Calculated properties

Q: What does ωB97M-V//r2SCAN+rVV10 give for the reaction OH* + HCOOH → O2CH* + H2O (surface group's replacement) on hydroxyl-terminated hexagonal La₂O₃(0001) with a surface OH density of 10.0 nm⁻² (A = 1.20 nm² per surface cell) (remark: not checked against measurements)?
A: The energy of the separated products relative to the separated reactants, at the best site found is -1.00 eV.

Q: What does DFT (r2SCAN) give for the (C_O–Zn_Al) defect complex in sapphire (Al₂O₃) (charge +2, C1 symmetry, atom: the defect's C, with 2 O, 1 Zn and 1 Al as neighbours)?
A: The largest principal self-force constant with all other atoms frozen is 33.6 eV/Å², the second-largest eigenvalue of the single-atom Hessian (all other atoms frozen) is 25.0 eV/Å² and the minimum principal value of the onsite force-constant tensor Φ_ii (all other atoms clamped) is 14.0 eV/Å².

Task: estimate the r2SCAN+rVV10//rev-vdW-DF2 result for the reaction RuCl2(CO)3* + H* → RuCl(CO)3* + HCl* on Ru/Si-terminated CsCl-type RuSi(110) precovered with 10.3 H per nm² (0.97 nm² cell) (remark: the same calculation in rev-vdW-DF2 missed its lab check on clean surfaces' barriers; an adsorbed state may be short-lived).
Answer: activation barrier with respect to the separately adsorbed reactants 1.61 eV

Task: estimate the binary-encounter-Bethe (BEB) theory on G0W0 levels//ωB97X-D3(BJ) result for gaseous GeF(NH2) (name: amidofluorogermanium) (remark: not checked against measurements).
Answer: electron-impact TICS at 100 eV 7.08 Å², electron-impact TICS at 200 eV 5.79 Å², electron-impact TICS at 500 eV 3.50 Å² and electron-impact TICS at 1000 eV 2.14 Å²

Task: estimate the PBEsol at r2SCAN's lattice result for the (P_C–P_Si) defect complex in 4H-SiC (4H polytype, charge 0, Cs symmetry, local vibrational mode: the 2nd highest of 3, mostly of atoms other than the defect's P, in a phonon gap) (remark: its lab check passed, but had no case like this).
Answer: harmonic frequency ω 710 cm^-1

Task: estimate the PBEsol on HSE06 geometries result for Co on Si's site in zinc-blende SiGe in F-43m (an ordered alloy, charge 0, spin 1/2, about C3v symmetry, nucleus: Si with 4 Ge at 2.39 to 2.40 Å, 7.84 Å from the atom with the most spin, mean of 3 alike) (remark: another electronic state than HSE06's; may be spin-contaminated; the isotropic part lacks core polarization).
Answer: ²⁹Si isotropic hyperfine coupling constant -4.98 MHz and axial component b of the ²⁹Si hyperfine tensor (A∥ = a + 2b) -1.07 MHz

Task: estimate the DFT (r2SCAN) result for an In atom (bonded to 6 O; 2.64 Å from the defect) at interstitial H (charge +1; as a hydroxyl; nearest metals Ga at 2.5 Å, In at 2.6 Å, In at 2.7 Å, In at 2.8 Å and In at 2.8 Å) in amorphous In-Ga-Zn-O (In:Ga:Zn = 3:2:1) (remark: such values missed their lab check, which had only other elements; a learned potential made the glass).
Answer: C_Q(¹¹⁵In) 236 MHz and quadrupole asymmetry parameter η 0.66

Task: estimate the PBE0-D3(BJ)//ωB97X-D3(BJ) result for BBrF₂ + HF → BF₃ + HBr (gas-phase protonolysis) (remark: the same calculation in ωB97M-V missed its lab check on activation energies).
Answer: 298 K activation enthalpy for the singlet channel measured from the separated-reactant asymptote 28.9 kJ/mol

Task: estimate the RPBE on rescaled rev-vdW-DF2 geometries result for interstitial H in the Cu(100) subsurface (weakest-bound of 6 H_ads per cell (10.2 nm⁻²) taken to its lowest-energy site with depth between 2.15 and 4.3 Å, the rest remaining H_ads) (remark: the same calculation in rev-vdW-DF2 missed its lab check on pure metals; metastable, as a structure with another adatom moved lies lower; reference state: metastable, as a structure with another adatom moved lies lower).
Answer: energy relative to the H adatom 0.48 eV

Task: estimate the HSE06//r2SCAN+rVV10 result for initially bare rutile SnO2(110), after adsorbing 7.0 HF per nm² (1.29 nm² cell) (remark: sensitive to the slab's thickness).
Answer: VBM of the upper half of the slab vs. vacuum -9.75 eV and conduction band minimum of the slab's upper half relative to vacuum -5.85 eV

Task: estimate the RPBE result for a single Al adatom on bare CoSi2(111), ending in a Si-Co-Si trilayer (before reaction with the surface) (remark: the same calculation in r2SCAN+rVV10 missed its lab check).
Answer: atomic binding energy to the surface, referenced to the atom in vacuum (positive if bound) 3.81 eV

Q: What does binary-encounter-Bethe (BEB) theory on G0W0 levels//ωB97X-D3(BJ) give for gaseous Se(OEt) (name: ethoxoselenium) (remark: not checked against measurements)?
A: The electron-impact TICS at 70 eV is 11.7 Å², the electron-impact TICS at 100 eV is 11.3 Å², the electron-impact TICS at 200 eV is 8.92 Å², the electron-impact TICS at 500 eV is 5.20 Å² and the electron-impact TICS at 1000 eV is 3.14 Å².

Q: What does PBEsol on rescaled r2SCAN geometries give for a free-standing 1.93 nm thick (0001) film of Al3Ir in P63/mmc (15 atomic layers, both faces Al-terminated and cut 1.32 Å above the next Al/Ir layer)?
A: The N(E_F) is 0.291 states/(eV atom).

Q: What does r2SCAN ΔSCF on r2SCAN+rVV10 geometries give for a C atom (in a molecule with no bond to the surface; bonded to O and 2 C; one of 2 alike) of intact adsorbed hexafluoroacetylacetone (enol) on α-cristobalite SiO2(101) with 4.9 single silanols per nm² (coverage 0.61 per nm²) (remark: not checked against measurements; less sure, as electrons probably drifted into a level that the hole pulls down)?
A: The core-level C 1s binding-energy shift (relative to C bonded to O and 2 C in gaseous Hhfac, a mean over 2 such atoms) is -0.18 eV and the final-state (screening) part of the C 1s shift (relative to C bonded to O and 2 C in gaseous Hhfac, a mean over 2 such atoms) is -0.84 eV.

Task: estimate the TASK on r2SCAN geometries result for Si (Fd-3m) with Cd on 3.12% of the Si sites (1.5×10²¹ cm⁻³) (periodic array of neutral dopants, at the undoped r2SCAN lattice, no spin-orbit coupling) (remark: not checked against measurements; its carriers are neither clearly free nor bound; the valence band edge is ill-defined).
Answer: calculated average position of the impurity-derived gap band with respect to the valence band top 0.20 eV, calculated energy of the in-gap impurity band bottom with respect to the valence band edge -0.12 eV, calculated maximum energy of the in-gap impurity band (IB), referenced to E_v 0.62 eV, occupancy of the in-gap impurity band 38 %, Cd character of the in-gap impurity band 18 % and projection of the in-gap impurity band onto the atoms adjacent to Cd 31 %

Q: What does PBE0-D3(BJ)/SMD//B3LYP-D4 give for aqueous-phase silicon–nitrogen bond scission by H₂F₃⁻ in silicon oxynitride modeled as the Si(OSiH₃)(NH₂)₂-NHSiH₃ cluster (1 M etchant, 3 more waters treated explicitly, associative channel) (remark: this method missed its lab check; probably overstates the barrier, as another protonated group would leave first; ωB97M-V's Si-N barriers are far below those from measured etch rates)?
A: The ΔG‡ at 25 °C (maximum rise in G from the reactants or any prior minimum) is 56.8 kJ/mol and the per-bond log10 TST rate (rate in s⁻¹) for 1 M etchant at T = 25 °C is 2.9.